Compound; Case; Functional; Result
the gas-phase oxidative addition Ru(CH2CHCH2)2 + Si2H6 → Ru(CH2CHCH2)2(SiH3)2; -; ωB97X-D3(BJ); "TS entropy at 298 K and 1 bar relative to separated reactants (singlet pathway, step 2 of 2) -185.5 J/(mol K); zero-point energy contribution to the transition-state enthalpy relative to the separated reactants (singlet pathway, step 2 of 2) 12.5 kJ mol⁻¹"
the gas-phase ligand exchange MoO2F2 + TiCl4 → MoO2ClF + TiCl3F; -; ωB97X-D3(BJ); "TS entropy at 298 K and 1 bar relative to separated reactants (singlet pathway, step 2 of 2) -171.8 J/(mol K); zero-point energy contribution to the transition-state enthalpy relative to the separated reactants (singlet pathway, step 2 of 2) 3.0 kJ mol⁻¹"
exchange reaction Mo(CH₃)Cl₄(g) + Al(CH₃)₃(g) → Mo(CH₃)₂Cl₃(g) + Al(CH₃)₂Cl(g); -; ωB97X-D3(BJ); "transition-state entropy at 298 K and 1 bar (relative to the separated reactants, doublet path, step 2 of 2) -193.3 J/(mol K); zero-point contribution to the transition-state enthalpy (relative to the separated reactants, doublet path, step 2 of 2) 8.7 kJ/mol"
gas-phase ligand exchange Co(EtCp)2 + AlH3 → CoH(EtCp) + AlH2(EtCp); -; ωB97X-D3(BJ); "transition-state entropy at 298 K and 1 bar (relative to the separated reactants, doublet path, step 2 of 2) -161.0 J/(mol K); zero-point contribution to the transition-state enthalpy (relative to the separated reactants, doublet path, step 2 of 2) 11.6 kJ/mol"
the gas-phase reaction CoCp(CO)2 + Si(OCH3)(OSiH3)3 → Co(CH3O)(CO)2 + Si(OSiH3)3(cyclo[CHCHCHCHCH]); "second reactant: a molecular model of a methoxy group; surface modeled: silica"; ωB97X-D3(BJ); "TS entropy at 298 K and 1 bar relative to separated reactants (singlet pathway, step 2 of 2) -242.4 J/(mol K); zero-point energy contribution to the transition-state enthalpy relative to the separated reactants (singlet pathway, step 2 of 2) 1.3 kJ mol⁻¹"
exchange reaction HfCl₄(g) + BBr₃(g) → HfBrCl₃(g) + BBr₂Cl(g); -; ωB97X-D3(BJ); "TS entropy at 298 K and 1 bar relative to separated reactants (singlet pathway, step 2 of 2) -175.1 J/(mol K); zero-point energy contribution to the transition-state enthalpy relative to the separated reactants (singlet pathway, step 2 of 2) 2.1 kJ mol⁻¹"
the gas-phase ligand exchange MoO2I2 + TiCl4 → MoO2ClI + TiCl3I; -; ωB97X-D3(BJ); "TS entropy at 298 K and 1 bar relative to separated reactants (singlet pathway, step 1 of 2) -175.4 J/(mol K); zero-point energy contribution to the transition-state enthalpy relative to the separated reactants (singlet pathway, step 1 of 2) 1.8 kJ mol⁻¹"